Simulation summary

* α-Al2O3 (R-3c), Zr on Al's site, neutral, 1 unpaired electron, 1e20 defects/cm³, averaged over directions: HSE06 (partly with r2SCAN force constants) + T-matrix and Boltzmann transport (remark: the same calculation in r2SCAN missed its lab check; leaves out scattering by the defect's spin or reorientation) 200 K lattice thermal conductivity 41.3 W/(m K), 400 K lattice thermal conductivity 19.9 W/(m K), 600 K lattice thermal conductivity 13.8 W/(m K)
* beta-Ga2O3 (C2/m), substitutional Br on the O site, threefold-coordinated O site with two octahedral Ga neighbors, charge state +1, free-carrier scattering neglected, defect concentration 1×10²⁰ cm⁻³, directionally averaged: HSE06 (partly with r2SCAN force constants) + T-matrix and Boltzmann transport (remark: the same calculation in r2SCAN missed its lab check on dopants that give free carriers; the defect's scattering is probably a little low) 200 K lattice thermal conductivity 20.7 W/(m K), 400 K lattice thermal conductivity 10.2 W/(m K), 600 K lattice thermal conductivity 6.93 W/(m K)
* ZnInGaO4 (R3m), Gd on Zn's site, ordered model, charge +1, no free-carrier scattering, 1e20 defects/cm³, averaged over directions: r2SCAN + T-matrix and Boltzmann transport (remark: this method missed its lab check on dopants that give free carriers; the defect's scattering is probably a little low; the real, disordered material conducts heat much less well) 200 K lattice thermal conductivity 24.3 W/(m K), 400 K lattice thermal conductivity 12.2 W/(m K), 600 K lattice thermal conductivity 8.25 W/(m K)
* beta-Si3N4 (P63/m), substitutional S on the N site, N position 2c on the triad axis, defect charge -1, n_defect = 1 × 10²⁰ cm⁻³, carrier–phonon scattering omitted, orientation-averaged: HSE06 (partly with r2SCAN force constants) + T-matrix and Boltzmann transport (remark: the same calculation in r2SCAN missed its lab check on dopants that give free carriers; the defect's scattering is probably a little low; this method makes the pure crystal's conductivity far too high) 200 K lattice thermal conductivity 153 W/(m K), 400 K lattice thermal conductivity 78.2 W/(m K), 600 K lattice thermal conductivity 54.5 W/(m K)
* 4H-SiC, Cl interstitial, 4H phase, 1 × 10^20 cm^-3 of defects with charge +1, ignoring scattering by free carriers, mean over crystal directions: HSE06 (partly with r2SCAN force constants) + T-matrix and Boltzmann transport (remark: the same calculation in r2SCAN missed its lab check on dopants that give free carriers; the defect's scattering is probably a little low) 200 K lattice thermal conductivity 389 W/(m K), 400 K lattice thermal conductivity 159 W/(m K), 600 K lattice thermal conductivity 107 W/(m K)
* m-HfO2, substitutional Mg on the Hf site, charge state +1, 1 unpaired electron, free-carrier scattering neglected, defect concentration 1×10²⁰ cm⁻³, directionally averaged: PBEsol (partly with r2SCAN force constants) + T-matrix and Boltzmann transport (remark: the same calculation in r2SCAN missed its lab check on dopants that give free carriers; the defect's scattering is probably a little low; leaves out scattering by the defect's spin or reorientation; the host's anharmonic force constants fit less well than usual; rough, as a distortion around the defect is nearly unstable) 200 K lattice thermal conductivity 10.7 W/(m K), 400 K lattice thermal conductivity 6.56 W/(m K), 600 K lattice thermal conductivity 4.90 W/(m K)
* B1 MgO, As interstitial, [defect] = 1×10²⁰ cm⁻³, q = -1, ignoring scattering from mobile carriers: HSE06 (partly with r2SCAN force constants) + T-matrix and Boltzmann transport (remark: the same calculation in r2SCAN missed its lab check on dopants that give free carriers; the defect's scattering is probably a little low) 200 K lattice thermal conductivity 36.9 W/(m K), 400 K lattice thermal conductivity 23.7 W/(m K), 600 K lattice thermal conductivity 17.1 W/(m K)
* hexagonal GaN, As interstitial, charge state +3, free-carrier scattering neglected, defect concentration 1 × 10²⁰ cm⁻³, directionally averaged: r2SCAN + T-matrix and Boltzmann transport (remark: this method missed its lab check on dopants that give free carriers; the defect's scattering is probably a little low) 200 K lattice thermal conductivity 90.5 W/(m K), 400 K lattice thermal conductivity 55.7 W/(m K), 600 K lattice thermal conductivity 43.2 W/(m K)
* c-BP, substitutional H on the P site, charge state -1, 1 unpaired electron, off-center H, free-carrier scattering neglected, defect concentration 1×10²⁰ cm⁻³: PBEsol (partly with r2SCAN force constants) + T-matrix and Boltzmann transport (remark: the same calculation in r2SCAN missed its lab check on dopants that give free carriers; leaves out scattering by the defect's spin or reorientation; from a small supercell, whose images affect the defect strongly) 200 K lattice thermal conductivity 185 W/(m K), 400 K lattice thermal conductivity 95.5 W/(m K), 600 K lattice thermal conductivity 71.0 W/(m K)
* ZnTe (F-43m), As on Zn's site, charge +1, no free-carrier scattering, 1e20 defects/cm³: PBEsol (partly with r2SCAN force constants) + T-matrix and Boltzmann transport (remark: the same calculation in r2SCAN missed its lab check on dopants that give free carriers; the defect's scattering is probably a little low; from a small supercell, whose images affect the defect strongly) 200 K lattice thermal conductivity 12.4 W/(m K), 400 K lattice thermal conductivity 7.19 W/(m K), 600 K lattice thermal conductivity 5.02 W/(m K)
* AlSb (F-43m), Ti on Al's site, charge -1, 2 unpaired electrons, no free-carrier scattering, 1e20 defects/cm³: r2SCAN + T-matrix and Boltzmann transport (remark: this method missed its lab check on dopants that give free carriers; the defect's scattering is probably a little low; leaves out scattering by the defect's spin or reorientation) 200 K lattice thermal conductivity 42.3 W/(m K), 400 K lattice thermal conductivity 24.3 W/(m K), 600 K lattice thermal conductivity 16.9 W/(m K)
* zinc-blende GaP (F-43m), Cr on Ga's site, charge -1, 4 unpaired electrons, no free-carrier scattering, 1e20 defects/cm³: HSE06 (partly with r2SCAN force constants) + T-matrix and Boltzmann transport (remark: the same calculation in r2SCAN missed its lab check on dopants that give free carriers; the defect's scattering is probably a little low; leaves out scattering by the defect's spin or reorientation; rough, as its electronic state depends on the k-points) 200 K lattice thermal conductivity 40.4 W/(m K), 400 K lattice thermal conductivity 24.0 W/(m K), 600 K lattice thermal conductivity 17.7 W/(m K)
* wurtzite AlN, Co interstitial, q = +1, S = 2/2, n_def = 1×10²⁰ cm⁻³, without phonon–carrier scattering, orientational average: PBEsol (partly with r2SCAN force constants) + T-matrix and Boltzmann transport (remark: the same calculation in r2SCAN missed its lab check on dopants that give free carriers; the defect's scattering is probably a little low; leaves out scattering by the defect's spin or reorientation) 200 K lattice thermal conductivity 200 W/(m K), 400 K lattice thermal conductivity 109 W/(m K), 600 K lattice thermal conductivity 77.3 W/(m K)
* zinc-blende GaAs, Cr interstitial, charge state +1, 5 unpaired electrons, free-carrier scattering neglected, defect concentration 1 × 10²⁰ cm⁻³: HSE06 (partly with r2SCAN force constants) + T-matrix and Boltzmann transport (remark: the same calculation in r2SCAN missed its lab check on dopants that give free carriers; the defect's scattering is probably a little low; leaves out scattering by the defect's spin or reorientation) 200 K lattice thermal conductivity 40.2 W/(m K), 400 K lattice thermal conductivity 22.5 W/(m K), 600 K lattice thermal conductivity 15.6 W/(m K)